DFT results

[PBE0-D3(BJ)] the gas-phase reaction Al(SMe)3 → Al(SMe)2 + SMe: Al-S bond length to the leaving ligand in the reactant = 2.173 angstrom, total Wiberg-Mayer bond order to the leaving ligand = 1.03, k_rel (relaxed force constant) of the bond undergoing dissociation = 225 N/m, q_Bader(leaving ligand) in the reactant = -0.75 e, electronic bond dissociation energy without fragment relaxation = 369 kJ mol⁻¹
[PBE0-D3(BJ)] gas-phase reaction AlCl2(StBu) → AlCl2 + StBu: Al-S bond length to the leaving ligand in the reactant = 2.148 angstrom, total Wiberg-Mayer bond order to the leaving ligand = 1.10, k_rel (relaxed force constant) of the bond undergoing dissociation = 241 N/m, q_Bader(leaving ligand) in the reactant = -0.71 e, electronic bond dissociation energy without fragment relaxation = 372 kJ mol⁻¹